Simulation summary

1. amorphous InGaZnO4, O atom (of a hydroxyl; neighbours Ga at 1.95 Å (which has 4 O), In at 2.24 Å (6 O), In at 2.57 Å (5 O); H at 0.969 Å; 0.97 Å from the defect) at interstitial H (charge +1; as a hydroxyl; nearest metals Ga at 2.5 Å, In at 2.6 Å, In at 2.8 Å, Zn at 2.8 Å and Ga at 2.8 Å), 1 eV broadening, energy scale calibrated to ZnO's measured peak: LAK with a full core hole on r²SCAN geometries (remark: such values missed their lab check; a learned potential made the glass) oxygen K-edge XAS onset (0.25 Mb cross-section threshold) 533.79 eV, centre of gravity of the oxygen K-edge X-ray absorption spectrum over 528–548 eV 539.32 eV, oxygen K-edge absorption peak energy (1st of 3 peaks) 535.7 eV, O K-edge photoabsorption peak location (no. 2 of 3) 539.1 eV, oxygen K-edge NEXAFS peak position (3rd peak out of 3) 544.7 eV